{"compound": "sinoite (Si2N2O)", "system": "H_i migration, path: the lowest for long-range travel along one line, charge -1", "method": "DFT (r2SCAN)", "remark": "a rival form or path lies close; not checked against measurements", "ΔP_min, lowest principal value of the transition-state elastic dipole tensor less the orientational average of the ground-state one (P > 0 for expansion) [eV]": -7.6, "ΔP2 (ΔP1 ≤ ΔP2 ≤ ΔP3), principal values of the saddle-point elastic dipole minus the orientation-averaged ground-state dipole, positive = expansive [eV]": -2.8, "largest eigenvalue of ΔPij = Pij(saddle) − ⟨Pij(ground state)⟩ averaged over orientations (positive for lattice expansion) [eV]": -1.2}
{"compound": "α-Al2O3", "system": "Mg_i migration, path: the lowest for long-range travel, charge +2", "method": "DFT (r2SCAN)", "remark": "not checked against measurements", "ΔP_min, lowest principal value of the transition-state elastic dipole tensor less the orientational average of the ground-state one (P > 0 for expansion) [eV]": 5.8, "ΔP2 (ΔP1 ≤ ΔP2 ≤ ΔP3), principal values of the saddle-point elastic dipole minus the orientation-averaged ground-state dipole, positive = expansive [eV]": 10.2, "largest eigenvalue of ΔPij = Pij(saddle) − ⟨Pij(ground state)⟩ averaged over orientations (positive for lattice expansion) [eV]": 31.4}
{"compound": "Ta", "space_group": "Im-3m", "system": "Mo migration by the vacancy mechanism, path: the lowest for long-range travel, on Ta's site, paired with a vacancy of Ta", "method": "DFT-PBEsol", "remark": "this method missed its lab check", "ΔP_min, lowest principal value of the transition-state elastic dipole tensor less the orientational average of the ground-state one (P > 0 for expansion) [eV]": -0.4, "ΔP2 (ΔP1 ≤ ΔP2 ≤ ΔP3), principal values of the saddle-point elastic dipole minus the orientation-averaged ground-state dipole, positive = expansive [eV]": 2.0, "largest eigenvalue of ΔPij = Pij(saddle) − ⟨Pij(ground state)⟩ averaged over orientations (positive for lattice expansion) [eV]": 2.0}
{"compound": "HfO2", "space_group": "Pca21", "system": "Ni migration by the interstitial mechanism, path: the lowest for long-range travel along one line, charge +2", "method": "DFT (r2SCAN)", "remark": "the supercell may bias an open shell's anisotropy; not checked against measurements", "ΔP_min, lowest principal value of the transition-state elastic dipole tensor less the orientational average of the ground-state one (P > 0 for expansion) [eV]": -11.6, "ΔP2 (ΔP1 ≤ ΔP2 ≤ ΔP3), principal values of the saddle-point elastic dipole minus the orientation-averaged ground-state dipole, positive = expansive [eV]": -2.0, "largest eigenvalue of ΔPij = Pij(saddle) − ⟨Pij(ground state)⟩ averaged over orientations (positive for lattice expansion) [eV]": 12.0}
{"compound": "CaF2", "space_group": "Fm-3m, no. 225", "system": "H_i migration, path: the lowest for long-range travel, charge +1", "method": "hybrid DFT (HSE06)", "remark": "not checked against measurements", "ΔP_min, lowest principal value of the transition-state elastic dipole tensor less the orientational average of the ground-state one (P > 0 for expansion) [eV]": -1.2, "ΔP2 (ΔP1 ≤ ΔP2 ≤ ΔP3), principal values of the saddle-point elastic dipole minus the orientation-averaged ground-state dipole, positive = expansive [eV]": -0.4, "largest eigenvalue of ΔPij = Pij(saddle) − ⟨Pij(ground state)⟩ averaged over orientations (positive for lattice expansion) [eV]": 2.9}
{"compound": "β-Ga2O3", "system": "P_i migration, path: the lowest for long-range travel along one line, charge +3", "method": "DFT (r2SCAN)", "remark": "not checked against measurements", "ΔP_min, lowest principal value of the transition-state elastic dipole tensor less the orientational average of the ground-state one (P > 0 for expansion) [eV]": -16.0, "ΔP2 (ΔP1 ≤ ΔP2 ≤ ΔP3), principal values of the saddle-point elastic dipole minus the orientation-averaged ground-state dipole, positive = expansive [eV]": -10.5, "largest eigenvalue of ΔPij = Pij(saddle) − ⟨Pij(ground state)⟩ averaged over orientations (positive for lattice expansion) [eV]": 0.0}
{"compound": "4H-SiC", "system": "Ge–vacancy pair moving on the Si sublattice, path: the lowest for long-range travel, charge 0", "method": "hybrid DFT (HSE06)", "remark": "a rival form or path lies close; the pair may not be bound; the supercell may bias an open shell's anisotropy; not checked against measurements", "ΔP_min, lowest principal value of the transition-state elastic dipole tensor less the orientational average of the ground-state one (P > 0 for expansion) [eV]": 5.1, "ΔP2 (ΔP1 ≤ ΔP2 ≤ ΔP3), principal values of the saddle-point elastic dipole minus the orientation-averaged ground-state dipole, positive = expansive [eV]": 9.3, "largest eigenvalue of ΔPij = Pij(saddle) − ⟨Pij(ground state)⟩ averaged over orientations (positive for lattice expansion) [eV]": 32.4}
{"compound": "cubic diamond (C)", "system": "S_i migration, path: the lowest for long-range travel, charge 0", "method": "DFT (r2SCAN)", "remark": "this method missed its lab check", "ΔP_min, lowest principal value of the transition-state elastic dipole tensor less the orientational average of the ground-state one (P > 0 for expansion) [eV]": -21.8, "ΔP2 (ΔP1 ≤ ΔP2 ≤ ΔP3), principal values of the saddle-point elastic dipole minus the orientation-averaged ground-state dipole, positive = expansive [eV]": -10.3, "largest eigenvalue of ΔPij = Pij(saddle) − ⟨Pij(ground state)⟩ averaged over orientations (positive for lattice expansion) [eV]": 43.4}
{"compound": "GaN", "system": "Au_i migration, path: the lowest for long-range travel within one plane, charge +1", "method": "DFT (r2SCAN)", "remark": "not checked against measurements", "ΔP_min, lowest principal value of the transition-state elastic dipole tensor less the orientational average of the ground-state one (P > 0 for expansion) [eV]": -8.0, "ΔP2 (ΔP1 ≤ ΔP2 ≤ ΔP3), principal values of the saddle-point elastic dipole minus the orientation-averaged ground-state dipole, positive = expansive [eV]": -1.0, "largest eigenvalue of ΔPij = Pij(saddle) − ⟨Pij(ground state)⟩ averaged over orientations (positive for lattice expansion) [eV]": 13.6}
{"compound": "θ-TaN", "space_group": "P-6m2, no. 187", "system": "B_i migration, path: the lowest for long-range travel within one plane", "method": "DFT-PBEsol", "remark": "a rival form or path lies close; not checked against measurements", "ΔP_min, lowest principal value of the transition-state elastic dipole tensor less the orientational average of the ground-state one (P > 0 for expansion) [eV]": -20.6, "ΔP2 (ΔP1 ≤ ΔP2 ≤ ΔP3), principal values of the saddle-point elastic dipole minus the orientation-averaged ground-state dipole, positive = expansive [eV]": -3.1, "largest eigenvalue of ΔPij = Pij(saddle) − ⟨Pij(ground state)⟩ averaged over orientations (positive for lattice expansion) [eV]": 7.7}
{"compound": "β-Si3N4", "space_group": "P63/m", "system": "H migration by the interstitial mechanism, path: the lowest for long-range travel along one line, charge -1", "method": "hybrid DFT (HSE06)", "remark": "not checked against measurements", "ΔP_min, lowest principal value of the transition-state elastic dipole tensor less the orientational average of the ground-state one (P > 0 for expansion) [eV]": -13.8, "ΔP2 (ΔP1 ≤ ΔP2 ≤ ΔP3), principal values of the saddle-point elastic dipole minus the orientation-averaged ground-state dipole, positive = expansive [eV]": -8.2, "largest eigenvalue of ΔPij = Pij(saddle) − ⟨Pij(ground state)⟩ averaged over orientations (positive for lattice expansion) [eV]": 0.8}
{"compound": "Al", "space_group": "Fm-3m", "system": "In migration by the vacancy mechanism, path: the lowest for long-range travel, on Al's site, paired with a vacancy of Al", "method": "DFT-PBEsol", "remark": "this method missed its lab check", "ΔP_min, lowest principal value of the transition-state elastic dipole tensor less the orientational average of the ground-state one (P > 0 for expansion) [eV]": -0.3, "ΔP2 (ΔP1 ≤ ΔP2 ≤ ΔP3), principal values of the saddle-point elastic dipole minus the orientation-averaged ground-state dipole, positive = expansive [eV]": 1.1, "largest eigenvalue of ΔPij = Pij(saddle) − ⟨Pij(ground state)⟩ averaged over orientations (positive for lattice expansion) [eV]": 4.9}
{"compound": "MgO", "space_group": "Fm-3m", "system": "Ni migration by the interstitial mechanism, path: the lowest for long-range travel, charge 0", "method": "DFT (r2SCAN)", "remark": "not checked against measurements", "ΔP_min, lowest principal value of the transition-state elastic dipole tensor less the orientational average of the ground-state one (P > 0 for expansion) [eV]": -6.0, "ΔP2 (ΔP1 ≤ ΔP2 ≤ ΔP3), principal values of the saddle-point elastic dipole minus the orientation-averaged ground-state dipole, positive = expansive [eV]": -2.0, "largest eigenvalue of ΔPij = Pij(saddle) − ⟨Pij(ground state)⟩ averaged over orientations (positive for lattice expansion) [eV]": 5.8}
{"compound": "W", "space_group": "Im-3m", "system": "Mg migration by the vacancy mechanism, path: the lowest for long-range travel, on W's site, paired with a vacancy of W", "method": "DFT-PBEsol", "remark": "this method missed its lab check", "ΔP_min, lowest principal value of the transition-state elastic dipole tensor less the orientational average of the ground-state one (P > 0 for expansion) [eV]": -4.0, "ΔP2 (ΔP1 ≤ ΔP2 ≤ ΔP3), principal values of the saddle-point elastic dipole minus the orientation-averaged ground-state dipole, positive = expansive [eV]": 2.4, "largest eigenvalue of ΔPij = Pij(saddle) − ⟨Pij(ground state)⟩ averaged over orientations (positive for lattice expansion) [eV]": 5.5}
{"compound": "HfZrO4", "space_group": "Pc", "system": "Mg migration by the interstitial mechanism, an ordered alloy, path: the lowest for long-range travel along one line, charge +2", "method": "DFT (r2SCAN)", "remark": "a rival form or path lies close; not checked against measurements", "ΔP_min, lowest principal value of the transition-state elastic dipole tensor less the orientational average of the ground-state one (P > 0 for expansion) [eV]": -13.4, "ΔP2 (ΔP1 ≤ ΔP2 ≤ ΔP3), principal values of the saddle-point elastic dipole minus the orientation-averaged ground-state dipole, positive = expansive [eV]": -1.7, "largest eigenvalue of ΔPij = Pij(saddle) − ⟨Pij(ground state)⟩ averaged over orientations (positive for lattice expansion) [eV]": 8.2}
{"compound": "GaAs", "system": "Na_i migration, path: the lowest for long-range travel, charge +1", "method": "hybrid DFT (HSE06)", "remark": "the same calculation in r2SCAN missed its lab check", "ΔP_min, lowest principal value of the transition-state elastic dipole tensor less the orientational average of the ground-state one (P > 0 for expansion) [eV]": -3.1, "ΔP2 (ΔP1 ≤ ΔP2 ≤ ΔP3), principal values of the saddle-point elastic dipole minus the orientation-averaged ground-state dipole, positive = expansive [eV]": 5.3, "largest eigenvalue of ΔPij = Pij(saddle) − ⟨Pij(ground state)⟩ averaged over orientations (positive for lattice expansion) [eV]": 5.3}
{"compound": "monoclinic ZrO2", "space_group": "P21/c", "system": "Hf migration by the interstitial mechanism, path: the lowest for long-range travel along one line, charge +4", "method": "hybrid DFT (HSE06)", "remark": "a rival form or path lies close; not checked against measurements", "ΔP_min, lowest principal value of the transition-state elastic dipole tensor less the orientational average of the ground-state one (P > 0 for expansion) [eV]": -6.5, "ΔP2 (ΔP1 ≤ ΔP2 ≤ ΔP3), principal values of the saddle-point elastic dipole minus the orientation-averaged ground-state dipole, positive = expansive [eV]": 6.3, "largest eigenvalue of ΔPij = Pij(saddle) − ⟨Pij(ground state)⟩ averaged over orientations (positive for lattice expansion) [eV]": 14.4}
{"compound": "wurtzite ZnO", "space_group": "P63mc", "system": "Li migration by the vacancy mechanism, path: the lowest for long-range travel within one plane, on Zn's site, paired with a vacancy of Zn, charge -3", "method": "hybrid DFT (HSE06)", "remark": "the pair may not be bound; a rival form or path lies close; not checked against measurements", "ΔP_min, lowest principal value of the transition-state elastic dipole tensor less the orientational average of the ground-state one (P > 0 for expansion) [eV]": -8.2, "ΔP2 (ΔP1 ≤ ΔP2 ≤ ΔP3), principal values of the saddle-point elastic dipole minus the orientation-averaged ground-state dipole, positive = expansive [eV]": -2.2, "largest eigenvalue of ΔPij = Pij(saddle) − ⟨Pij(ground state)⟩ averaged over orientations (positive for lattice expansion) [eV]": 0.6}
{"compound": "Si", "system": "Ar_i migration, path: the lowest for long-range travel, charge 0", "method": "hybrid DFT (HSE06)", "remark": "a rival form or path lies close; the same calculation in r2SCAN missed its lab check", "ΔP_min, lowest principal value of the transition-state elastic dipole tensor less the orientational average of the ground-state one (P > 0 for expansion) [eV]": -14.7, "ΔP2 (ΔP1 ≤ ΔP2 ≤ ΔP3), principal values of the saddle-point elastic dipole minus the orientation-averaged ground-state dipole, positive = expansive [eV]": 7.2, "largest eigenvalue of ΔPij = Pij(saddle) − ⟨Pij(ground state)⟩ averaged over orientations (positive for lattice expansion) [eV]": 7.2}
{"compound": "C54 TiSi2", "space_group": "Fddd, no. 70", "system": "Pd–vacancy pair moving on the Ti sublattice, path: the lowest for long-range travel", "method": "DFT (r2SCAN)", "remark": "a rival form or path lies close; not checked against measurements", "ΔP_min, lowest principal value of the transition-state elastic dipole tensor less the orientational average of the ground-state one (P > 0 for expansion) [eV]": 0.3, "ΔP2 (ΔP1 ≤ ΔP2 ≤ ΔP3), principal values of the saddle-point elastic dipole minus the orientation-averaged ground-state dipole, positive = expansive [eV]": 7.6, "largest eigenvalue of ΔPij = Pij(saddle) − ⟨Pij(ground state)⟩ averaged over orientations (positive for lattice expansion) [eV]": 18.2}
{"compound": "α-Ti", "space_group": "P63/mmc", "system": "Ge migration by the vacancy mechanism, path: the lowest for long-range travel within one plane, on Ti's site, paired with a vacancy of Ti", "method": "RPBE", "remark": "a rival form or path lies close; the same calculation in PBEsol missed its lab check", "ΔP_min, lowest principal value of the transition-state elastic dipole tensor less the orientational average of the ground-state one (P > 0 for expansion) [eV]": -1.3, "ΔP2 (ΔP1 ≤ ΔP2 ≤ ΔP3), principal values of the saddle-point elastic dipole minus the orientation-averaged ground-state dipole, positive = expansive [eV]": -0.5, "largest eigenvalue of ΔPij = Pij(saddle) − ⟨Pij(ground state)⟩ averaged over orientations (positive for lattice expansion) [eV]": 8.3}
{"compound": "cubic Y2O3", "system": "Ga_i migration, path: the lowest for long-range travel, charge +1", "method": "DFT-PBEsol", "remark": "a rival form or path lies close; not checked against measurements", "ΔP_min, lowest principal value of the transition-state elastic dipole tensor less the orientational average of the ground-state one (P > 0 for expansion) [eV]": 2.5, "ΔP2 (ΔP1 ≤ ΔP2 ≤ ΔP3), principal values of the saddle-point elastic dipole minus the orientation-averaged ground-state dipole, positive = expansive [eV]": 4.1, "largest eigenvalue of ΔPij = Pij(saddle) − ⟨Pij(ground state)⟩ averaged over orientations (positive for lattice expansion) [eV]": 7.9}
{"compound": "zinc-blende GaP", "space_group": "F-43m", "system": "O migration by the interstitial mechanism, path: the lowest for long-range travel, charge 0", "method": "hybrid DFT (HSE06)", "remark": "not checked against measurements", "ΔP_min, lowest principal value of the transition-state elastic dipole tensor less the orientational average of the ground-state one (P > 0 for expansion) [eV]": -3.4, "ΔP2 (ΔP1 ≤ ΔP2 ≤ ΔP3), principal values of the saddle-point elastic dipole minus the orientation-averaged ground-state dipole, positive = expansive [eV]": 0.0, "largest eigenvalue of ΔPij = Pij(saddle) − ⟨Pij(ground state)⟩ averaged over orientations (positive for lattice expansion) [eV]": 1.8}
{"compound": "InP", "system": "Si–vacancy pair moving on the In sublattice, path: the lowest for long-range travel, charge -2", "method": "hybrid DFT (HSE06)", "remark": "the same calculation in r2SCAN missed its lab check", "ΔP_min, lowest principal value of the transition-state elastic dipole tensor less the orientational average of the ground-state one (P > 0 for expansion) [eV]": -5.1, "ΔP2 (ΔP1 ≤ ΔP2 ≤ ΔP3), principal values of the saddle-point elastic dipole minus the orientation-averaged ground-state dipole, positive = expansive [eV]": -4.9, "largest eigenvalue of ΔPij = Pij(saddle) − ⟨Pij(ground state)⟩ averaged over orientations (positive for lattice expansion) [eV]": 4.5}